Calculations on AgSe (C2/m) with r2SCAN-L yield a cell volume per atom of 22.4 Å3/atom.